DFT results

Crystal  Space group  Functional  Density of states within about 0.4 eV of the Fermi level [states/eV per atom]
orthorhombic Au3GeS4  Pmn2_1  HSE06  0.384